amorphous InGaZnO4 of low density (5.24 g/cm³), In atom (neighbours O at 2.05, 2.17, 2.18, 2.20, 2.32 and 2.60 Å; nearest metal Zn at 3.13 Å; 4.5 Å from the defect) at an O vacancy (charge +1; the missing O was bonded to 2 Ga and 1 Zn; nearest metals Ga at 1.8 Å, Ga at 1.8 Å, Zn at 2.2 Å, Ga at 3.2 Å and In at 3.4 Å)
functional: HSE06 on r2SCAN geometries
remark: not checked against measurements; a learned potential made the glass; this method's Ga and In couplings were 30 to 70% too small in two measured radicals; the isotropic part lacks core polarization; this form is never the stable one in HSE06
isotropic ¹¹⁵In hyperfine coupling: 84.0 MHz
principal ¹¹⁵In hyperfine value (smallest in size): 81.0 MHz
principal ¹¹⁵In hyperfine value (middle in size): 81.0 MHz
principal ¹¹⁵In hyperfine value (largest in size): 88.0 MHz

amorphous oxide with a metal composition of In:Ga:Zn = 4:2:3, In atom (neighbours O at 2.05, 2.14, 2.14 and 2.29 Å; nearest metal Ga at 3.18 Å; 1.88 Å from the defect) with the most spin in its sphere at an O vacancy (charge +1; the missing O was bonded to 3 In; nearest metals In at 1.9 Å, In at 2.2 Å, In at 2.3 Å, Ga at 3.0 Å and Zn at 3.1 Å)
functional: LAK on r2SCAN geometries
remark: not checked against measurements; a learned potential made the glass; it may ionize in a larger cell; the isotropic part lacks core polarization; this form is never the stable one in HSE06
isotropic ¹¹⁵In hyperfine coupling: 2189 MHz
principal ¹¹⁵In hyperfine value (smallest in size): 2115 MHz
principal ¹¹⁵In hyperfine value (middle in size): 2118 MHz
principal ¹¹⁵In hyperfine value (largest in size): 2335 MHz

amorphous indium zinc oxide with an atomic In:Zn ratio of 1:5, In atom (neighbours O at 2.09, 2.13, 2.16, 2.18 and 2.21 Å; nearest metal Zn at 2.97 Å; 4.91 Å from the defect) at an O vacancy (charge +1; the missing O was bonded to 1 In and 4 Zn; nearest metals Zn at 2.0 Å, Zn at 2.0 Å, Zn at 2.0 Å, In at 2.5 Å and Zn at 2.7 Å)
functional: HSE06 on r2SCAN geometries
remark: not checked against measurements; a learned potential made the glass; it may ionize in a larger cell; this method's Ga and In couplings were 30 to 70% too small in two measured radicals; the isotropic part lacks core polarization; this form is never the stable one in HSE06
isotropic ¹¹⁵In hyperfine coupling: 48.9 MHz
principal ¹¹⁵In hyperfine value (smallest in size): 48.1 MHz
principal ¹¹⁵In hyperfine value (middle in size): 48.3 MHz
principal ¹¹⁵In hyperfine value (largest in size): 50.4 MHz

amorphous oxide with a metal composition of In:Ga:Zn = 5:1:6, In atom (neighbours O at 2.14, 2.16, 2.16, 2.17 and 2.27 Å; nearest metal Zn at 3.00 Å; 3.46 Å from the defect) at interstitial H (charge 0; as H on metal; nearest metals Zn at 1.8 Å, Zn at 1.8 Å, In at 2.1 Å, Zn at 2.9 Å and In at 3.5 Å)
functional: LAK on r2SCAN geometries
remark: a learned potential made the glass; the structure isn't a minimum in HSE06; the isotropic part lacks core polarization; this form is never the stable one in HSE06
isotropic ¹¹⁵In hyperfine coupling: -48.3 MHz
principal ¹¹⁵In hyperfine value (smallest in size): -47.9 MHz
principal ¹¹⁵In hyperfine value (middle in size): -48.1 MHz
principal ¹¹⁵In hyperfine value (largest in size): -48.8 MHz

amorphous In-Ga-Zn oxide (In:Ga:Zn = 2:3:1), In atom (neighbours O at 2.11, 2.14, 2.31, 2.41 and 2.57 Å; nearest metal Zn at 3.01 Å; 1.86 Å from the defect) with the most spin in its sphere at an O vacancy (charge +1; the missing O was bonded to 2 In, 1 Ga and 1 Zn; nearest metals In at 1.9 Å, Zn at 2.2 Å, In at 2.4 Å, Ga at 2.6 Å and Ga at 3.7 Å)
functional: DFT-r2SCAN
remark: not checked against measurements; a learned potential made the glass; it may ionize in a larger cell; this method's Ga and In couplings were 30 to 70% too small in two measured radicals; the isotropic part lacks core polarization; this form is never the stable one in HSE06
isotropic ¹¹⁵In hyperfine coupling: 5878 MHz
principal ¹¹⁵In hyperfine value (smallest in size): 5805 MHz
principal ¹¹⁵In hyperfine value (middle in size): 5807 MHz
principal ¹¹⁵In hyperfine value (largest in size): 6022 MHz

amorphous In-Ga-Zn oxide (In:Ga:Zn = 1:2:1), In atom (neighbours O at 2.09, 2.11, 2.15, 2.17 and 2.34 Å; nearest metal Ga at 3.04 Å; 4.82 Å from the defect) at an O vacancy (charge +1; the missing O was bonded to 1 In, 1 Ga and 1 Zn; nearest metals Ga at 2.0 Å, Zn at 2.0 Å, In at 2.9 Å, Ga at 3.1 Å and Ga at 3.2 Å)
functional: DFT-r2SCAN
remark: not checked against measurements; a learned potential made the glass; this method's Ga and In couplings were 30 to 70% too small in two measured radicals; the isotropic part lacks core polarization; this form is never the stable one in HSE06
isotropic ¹¹⁵In hyperfine coupling: 107 MHz
principal ¹¹⁵In hyperfine value (smallest in size): 106 MHz
principal ¹¹⁵In hyperfine value (middle in size): 106 MHz
principal ¹¹⁵In hyperfine value (largest in size): 109 MHz

amorphous indium gallium oxide with an atomic In:Ga ratio of 1:5, In atom (neighbours O at 2.06, 2.09, 2.14, 2.19, 2.34 and 2.45 Å; nearest metal Ga at 3.17 Å; 5.13 Å from the defect) at an O vacancy (charge +1; the missing O was bonded to 3 Ga; nearest metals Ga at 1.7 Å, Ga at 1.9 Å, Ga at 2.2 Å, Ga at 3.4 Å and Ga at 3.5 Å)
functional: DFT-r2SCAN
remark: not checked against measurements; a learned potential made the glass; this method's Ga and In couplings were 30 to 70% too small in two measured radicals; the isotropic part lacks core polarization; this form is never the stable one in HSE06
isotropic ¹¹⁵In hyperfine coupling: 83.9 MHz
principal ¹¹⁵In hyperfine value (smallest in size): 82.4 MHz
principal ¹¹⁵In hyperfine value (middle in size): 82.5 MHz
principal ¹¹⁵In hyperfine value (largest in size): 86.8 MHz

amorphous oxide with a metal composition of In:Ga:Zn = 2:1:2, In atom (neighbours O at 2.09, 2.12, 2.13, 2.18, 2.18 and 2.26 Å; nearest metal Ga at 2.89 Å; 6.94 Å from the defect) at an O vacancy holding one H (charge 0; as H on metal; the missing O was bonded to 2 In and 2 Zn; nearest metals Zn at 1.9 Å, In at 2.1 Å, In at 2.3 Å, Zn at 2.4 Å and Ga at 2.7 Å)
functional: DFT-r2SCAN
remark: not checked against measurements; a learned potential made the glass; it may ionize in a larger cell; this method's Ga and In couplings were 30 to 70% too small in two measured radicals; the isotropic part lacks core polarization; this form is never the stable one in HSE06
isotropic ¹¹⁵In hyperfine coupling: 65.8 MHz
principal ¹¹⁵In hyperfine value (smallest in size): 65.3 MHz
principal ¹¹⁵In hyperfine value (middle in size): 65.4 MHz
principal ¹¹⁵In hyperfine value (largest in size): 66.6 MHz

amorphous indium zinc oxide with an atomic In:Zn ratio of 1:2, In atom (neighbours O at 2.08, 2.09, 2.22 and 2.27 Å; nearest metal Zn at 2.97 Å; 1.92 Å from the defect) with the most spin in its sphere at an O vacancy holding one H (charge 0; as H on metal; the missing O was bonded to 1 In and 3 Zn; nearest metals In at 1.9 Å, Zn at 1.9 Å, In at 2.4 Å, In at 2.6 Å and Zn at 3.2 Å)
functional: DFT-r2SCAN
remark: not checked against measurements; a learned potential made the glass; it may ionize in a larger cell; this method's Ga and In couplings were 30 to 70% too small in two measured radicals; the isotropic part lacks core polarization; this form is never the stable one in HSE06
isotropic ¹¹⁵In hyperfine coupling: 1791 MHz
principal ¹¹⁵In hyperfine value (smallest in size): 1741 MHz
principal ¹¹⁵In hyperfine value (middle in size): 1747 MHz
principal ¹¹⁵In hyperfine value (largest in size): 1884 MHz

amorphous oxide with a metal composition of In:Ga:Zn = 1:1:2, In atom (neighbours O at 2.06, 2.15, 2.19, 2.23, 2.25 and 2.34 Å; nearest metal Zn at 3.01 Å; 4.73 Å from the defect) at an O vacancy (charge +1; the missing O was bonded to 2 In and 2 Zn; nearest metals In at 2.0 Å, Zn at 2.0 Å, In at 2.5 Å, Zn at 2.6 Å and Zn at 3.5 Å)
functional: DFT-r2SCAN
remark: not checked against measurements; a learned potential made the glass; this method's Ga and In couplings were 30 to 70% too small in two measured radicals; the isotropic part lacks core polarization; this form is never the stable one in HSE06
isotropic ¹¹⁵In hyperfine coupling: 54.2 MHz
principal ¹¹⁵In hyperfine value (smallest in size): 53.7 MHz
principal ¹¹⁵In hyperfine value (middle in size): 53.8 MHz
principal ¹¹⁵In hyperfine value (largest in size): 55.3 MHz

amorphous indium gallium oxide with an atomic In:Ga ratio of 1:1, In atom (neighbours O at 2.07, 2.15, 2.16, 2.19 and 2.30 Å; nearest metal Ga at 3.08 Å; 4.47 Å from the defect) at interstitial H (charge 0; as H on metal; nearest metals Ga at 1.9 Å, Ga at 2.5 Å, In at 2.7 Å, Ga at 2.7 Å and In at 2.7 Å)
functional: HSE06 on r2SCAN geometries
remark: a learned potential made the glass; this method's Ga and In couplings were 30 to 70% too small in two measured radicals; the isotropic part lacks core polarization; this form is never the stable one in HSE06
isotropic ¹¹⁵In hyperfine coupling: 68.5 MHz
principal ¹¹⁵In hyperfine value (smallest in size): 64.0 MHz
principal ¹¹⁵In hyperfine value (middle in size): 64.1 MHz
principal ¹¹⁵In hyperfine value (largest in size): 77.3 MHz

amorphous indium zinc oxide with an atomic In:Zn ratio of 1:3, In atom (neighbours O at 2.06, 2.10, 2.12, 2.21 and 2.27 Å; nearest metal Zn at 3.09 Å; 4.78 Å from the defect) at an O vacancy (charge +1; the missing O was bonded to 1 In and 3 Zn; nearest metals In at 1.9 Å, Zn at 2.2 Å, Zn at 2.5 Å, Zn at 2.5 Å and In at 3.3 Å)
functional: LAK on r2SCAN geometries
remark: not checked against measurements; a learned potential made the glass; it may ionize in a larger cell; the isotropic part lacks core polarization; this form is never the stable one in HSE06
isotropic ¹¹⁵In hyperfine coupling: 171 MHz
principal ¹¹⁵In hyperfine value (smallest in size): 168 MHz
principal ¹¹⁵In hyperfine value (middle in size): 169 MHz
principal ¹¹⁵In hyperfine value (largest in size): 175 MHz

amorphous oxide with a metal composition of In:Ga:Zn = 3:1:2, In atom (neighbours O at 2.05, 2.08, 2.14, 2.17 and 2.19 Å; nearest metal In at 3.36 Å; 5.17 Å from the defect) at an O vacancy (charge +1; the missing O was bonded to 1 In, 1 Ga and 2 Zn; nearest metals Ga at 1.8 Å, In at 2.0 Å, Zn at 2.6 Å, Zn at 2.8 Å and Zn at 2.9 Å)
functional: LAK on r2SCAN geometries
remark: not checked against measurements; a learned potential made the glass; the structure isn't a minimum in HSE06; the isotropic part lacks core polarization; this form is never the stable one in HSE06
isotropic ¹¹⁵In hyperfine coupling: 54.2 MHz
principal ¹¹⁵In hyperfine value (smallest in size): 51.2 MHz
principal ¹¹⁵In hyperfine value (middle in size): 51.6 MHz
principal ¹¹⁵In hyperfine value (largest in size): 59.9 MHz

amorphous indium zinc oxide with an atomic In:Zn ratio of 2:1, In atom (neighbours O at 2.06, 2.09, 2.15, 2.15 and 2.30 Å; nearest metal In at 3.38 Å; 4.75 Å from the defect) at an O vacancy (charge +1; the missing O was bonded to 3 In; nearest metals In at 1.5 Å, In at 1.9 Å, In at 3.4 Å, Zn at 3.5 Å and In at 3.5 Å)
functional: HSE06 on r2SCAN geometries
remark: not checked against measurements; a learned potential made the glass; it may ionize in a larger cell; this method's Ga and In couplings were 30 to 70% too small in two measured radicals; the isotropic part lacks core polarization; this form is never the stable one in HSE06
isotropic ¹¹⁵In hyperfine coupling: 147 MHz
principal ¹¹⁵In hyperfine value (smallest in size): 144 MHz
principal ¹¹⁵In hyperfine value (middle in size): 145 MHz
principal ¹¹⁵In hyperfine value (largest in size): 153 MHz

amorphous oxide with a metal composition of In:Ga:Zn = 1:4:1, In atom (neighbours O at 2.13, 2.14, 2.15 and 2.20 Å; nearest metal Ga at 3.12 Å; 1.36 Å from the defect) at an O vacancy (charge +1; the missing O was bonded to 1 In and 2 Ga; nearest metals In at 1.4 Å, Ga at 1.8 Å, Ga at 3.2 Å, Ga at 3.3 Å and Ga at 3.4 Å)
functional: HSE06 on r2SCAN geometries
remark: not checked against measurements; a learned potential made the glass; this method's Ga and In couplings were 30 to 70% too small in two measured radicals; the isotropic part lacks core polarization; this form is never the stable one in HSE06
isotropic ¹¹⁵In hyperfine coupling: 2028 MHz
principal ¹¹⁵In hyperfine value (smallest in size): 1958 MHz
principal ¹¹⁵In hyperfine value (middle in size): 1963 MHz
principal ¹¹⁵In hyperfine value (largest in size): 2162 MHz

amorphous oxide with a metal composition of In:Ga:Zn = 1:3:6, In atom (neighbours O at 2.08, 2.15, 2.18, 2.24, 2.27 and 2.28 Å; nearest metal Ga at 3.01 Å; 4.54 Å from the defect) at an O vacancy (charge +1; the missing O was bonded to 1 Ga and 3 Zn; nearest metals Zn at 2.1 Å, Zn at 2.2 Å, Zn at 2.5 Å, Ga at 2.5 Å and Ga at 3.1 Å)
functional: DFT-r2SCAN
remark: not checked against measurements; a learned potential made the glass; this method's Ga and In couplings were 30 to 70% too small in two measured radicals; the isotropic part lacks core polarization; this form is never the stable one in HSE06
isotropic ¹¹⁵In hyperfine coupling: -14.7 MHz
principal ¹¹⁵In hyperfine value (smallest in size): -13.7 MHz
principal ¹¹⁵In hyperfine value (middle in size): -14.6 MHz
principal ¹¹⁵In hyperfine value (largest in size): -15.8 MHz